Computed values

r²SCAN gives an Ru atom occupying an Zr site in amorphous Cu₅₀Zr₅₀ (arithmetic mean over sites) (remark: a learned potential made the glass) a net atomic charge of Ru from Bader analysis of -1.17 e, a volume enclosed by the zero-flux surfaces around Ru of 21.8 Å3, a m_Ru of 0.0 μB and a nearest-neighbor distance of Ru of 2.65 Å.
r2SCAN on r2SCAN+rVV10 geometries gives a surface Ru atom (bonded to H and 9 Ru; level with the adsorbate-free surface's top heavy atom; one of 2 alike) beside reacted MeCHO (split into C2H3O (on Ru) and H (on Ru)) on bare Ru(0001) (coverage 0.99 per nm²) (remark: other products may be lower) a Ru Bader charge (ground state) of 0.03 e and a final-state Bader charge of Ru, including the core-hole charge of -0.25 e.
r2SCAN on r2SCAN+rVV10 geometries predicts that a Ru atom (in C8H10O2Ru; bonded to 6 C, and to Rh of the surface) of the adsorbed product of the step Ru(dmbd)(CO)3 → Ru(dmbd)(CO)2* + CO* (dmbd = 2,3-dimethylbutadiene) on clean (111) surface of rhodium (surface coverage 1.01 nm⁻²) (remark: the product may have lower forms) has a Ru Bader charge (ground state) of 0.58 e, a final-state Bader charge of Ru, including the core-hole charge of 0.21 e and a Bader electron gain ΔN of the adsorbate in response to core ionization (overestimates the transferred charge) of 1.00.
r2SCAN on r2SCAN+rVV10 geometries gives a surface Ru atom (bonded to 6 Al and 4 Ru, and to 2 C of the adsorbate; 0.2 Å above the adsorbate-free surface's top heavy atom; one of 2 alike) beside intact adsorbed hexafluorobutadiene on bare RuAl(110) (coverage 1.00 per nm²) (remark: at best metastable, as a reacted form is lower) a Ru Bader charge (ground state) of -1.32 e and a final-state Bader charge of Ru, including the core-hole charge of -1.28 e.
r2SCAN on r2SCAN+rVV10 geometries predicts that a Ru atom (in C8H10O2Ru; bonded to 6 C, and to 3 Mo of the surface) of the adsorbed product of the step Ru(dmbd)(CO)3 → Ru(dmbd)(CO)2* + CO* (dmbd = 2,3-dimethylbutadiene) on clean (110) surface of molybdenum (surface coverage 0.89 nm⁻²) (remark: the product may have lower forms) has a Ru Bader charge (ground state) of 0.33 e, a final-state Bader charge of Ru, including the core-hole charge of -0.01 e and a Bader electron gain ΔN of the adsorbate in response to core ionization (overestimates the transferred charge) of 1.00.
r2SCAN+rVV10 gives single Ru atom on freestanding pristine hexagonal bilayer SiO₂ (at the site where it adsorbs) a net atomic charge of Ru from Bader analysis of 0.06 e, a Hirshfeld moment on Ru of 1.85 μB, a net magnetic moment (spin) of 2 μB, a shortest ruthenium–oxygen distance of 2.14 Å and a shortest ruthenium–silicon distance of 2.30 Å.